First-principles data

We ran AM05 on As substituting for Sn (6-fold site) in Ni3Sn2 in C2/m (1 in 12) and found that its density of electronic states g(E) within roughly 0.4 eV on either side of the Fermi level is 0.570 states/eV per atom.
We ran AM05 on cubic antiperovskite Fe3ZnC and found that its density of electronic states g(E) within roughly 0.4 eV on either side of the Fermi level is 0.958 states/eV per atom, its spin polarization around the Fermi energy is -50.49 % and its maximum local spin moment is 1.471 μ_B.
When a neutral O interstitial in Hf3TiSe8 in R-3m (24-atom cell) is calculated with rev-vdW-DF2, the density of electronic states g(E) within roughly 0.4 eV on either side of the Fermi level is 0.169 states/eV per atom.
We ran r2SCAN meta-GGA on a Bi dopant on a Ni site (BiNi) in perovskite LaNiO3 in R-3c, rhombohedral (1 in 8) and found that its density of electronic states g(E) within roughly 0.4 eV on either side of the Fermi level is 0.245 states/eV per atom.
We ran DFT (PBEsol) on monoclinic V5Se3S in Cm, monoclinic and found that its density of electronic states g(E) within roughly 0.4 eV on either side of the Fermi level is 0.690 states/eV per atom and its mixing enthalpy with respect to I4/m V5Se4 and I4/m V5S4 is 3.536 meV atom⁻¹.
We ran DFT (PBEsol) on Ti substituting for Nb in HfNb2C3 in P-3m1 (1 in 8) and found that its density of electronic states g(E) within roughly 0.4 eV on either side of the Fermi level is 0.293 states/eV per atom.
We ran HSE06 hybrid DFT on P substituting for B in NpB2C in R-3m (1 in 12) and found that its density of electronic states g(E) within roughly 0.4 eV on either side of the Fermi level is 0.211 states/eV per atom, its spin polarization around the Fermi energy is 28.56 %, its net spin magnetisation per cell is 21.53 μ_B and its maximum local spin moment is 3.313 μ_B.
When a N dopant on a S site (NS) (site 1 of 4) in hexagonal ZrWMo2S8 in P-6m2, hexagonal (1 in 24) is calculated with r2SCAN+D3(BJ) (remark: doubtful: the cells may differ in a second way, such as a distortion that only some of them made, so their differences needn't come from the stated change), the density of electronic states g(E) within roughly 0.4 eV on either side of the Fermi level is 0.140 states/eV per atom.
We ran optB88-vdW on monoclinic ZrTa5Mo6 in C2/m, monoclinic and found that its density of electronic states g(E) within roughly 0.4 eV on either side of the Fermi level is 0.920 states/eV per atom.
When a neutral Pt-site vacancy (VPt) (site 1 of 3) in tetragonal MnPt7 in I4/mmm, tetragonal (32-atom cell) is calculated with DFT (PBEsol), the density of electronic states g(E) within roughly 0.4 eV on either side of the Fermi level is 1.071 states/eV per atom, the spin polarization around the Fermi energy is -0.16 % and the maximum local spin moment is 3.882 μ_B.
When a neutral Ga-site vacancy (VGa) (9-fold site) in triclinic Rh2Ga5 in P-1, triclinic (28-atom cell) is calculated with r2SCAN+SOC, the density of electronic states g(E) within roughly 0.4 eV on either side of the Fermi level is 0.272 states/eV per atom.
When Ba4Li3AgCu4As8 in I-42m is calculated with DFT (PBEsol), the density of electronic states g(E) within roughly 0.4 eV on either side of the Fermi level is 0.372 states/eV per atom, the Voigt–Reuss–Hill shear modulus is 36.13 GPa, the E_Hill is 90.96 GPa, the mixing enthalpy with respect to P4/nmm BaAgCuAs2 and P4/nmm BaLiCuAs2 is -7.688 meV atom⁻¹, the Voigt-Reuss-Hill Poisson ratio ν_VRH is 0.259 and the longitudinal acoustic velocity (polycrystalline average) is 4.207 km/s.